{"compound": "(100)-oriented monoclinic Sc5GeS5 surface", "space_group": "C2/m, monoclinic", "system": "11.0 Å thick", "method": "DFT-r2SCAN", "work function [eV]": 3.61}
{"compound": "hexagonal ZrTa2NbN4 (zirconium tantalum niobium nitride)", "space_group": "P-6m2, hexagonal", "system": "(11-20) surface plane, 4.5 Å thick", "method": "DFT-PBEsol", "work function [eV]": 4.01}
{"compound": "(001)-oriented tetragonal Co-Pd compound CoPd2 surface", "space_group": "I4/mmm, tetragonal", "system": "22.2 Å thick", "method": "DFT-PBEsol", "work function [eV]": 4.97}
{"compound": "(001)-oriented orthorhombic Mg-Sc-In compound MgSc3In surface", "space_group": "Cmcm, orthorhombic", "system": "7.0 Å thick", "method": "DFT-r2SCAN", "work function [eV]": 3.62}
{"compound": "Ag4Cu3", "space_group": "I4/mmm", "system": "(001) surface, 12.6 Å film", "method": "SCAN+rVV10", "work function [eV]": 4.35}
{"compound": "tetragonal ScRu2P2 (scandium ruthenium phosphide)", "space_group": "I4/mmm, tetragonal", "system": "(100) surface plane, 7.9 Å thick", "method": "DFT-PBEsol", "work function [eV]": 4.56}
{"compound": "(110)-oriented tetragonal Y-Sc-Cu compound YScCu surface", "space_group": "I4mm, tetragonal", "system": "14.1 Å thick", "method": "DFT-HSE06", "work function [eV]": 2.99}
{"compound": "(11-20)-oriented rhombohedral Au-Cu-In-Sn compound Au2Cu3InSn6 surface", "space_group": "R-3, rhombohedral", "system": "11.2 Å thick", "method": "DFT-r2SCAN", "work function [eV]": 4.31}